First-principles data

| formula | case | method | remark | result |
|---|---|---|---|---|
| ferroelectric orthorhombic hafnium(IV) oxide | oxygen-site phosphorus (P_O), lattice site of multiplicity 4 and Wyckoff letter a, bonded to 3 Hf and 1 O, bond lengths averaging 2.21 Å | DD-RSH-CAM | an unsure finite-size correction; this method missed its lab check | (+7/+3) charge transition level above the VBM 3.36 eV; (+7/+3) charge transition level below the CBM 3.74 eV |
| β-carborundum | carbon-site silver (Ag_C) | HSE06 hybrid DFT | less sure for a partly filled d or f shell | (+3/+2) charge transition level above the VBM 1.14 eV; (+3/+2) charge transition level below the CBM 1.09 eV; (+2/+1) charge transition level above the VBM 1.64 eV; (+2/+1) charge transition level below the CBM 0.58 eV |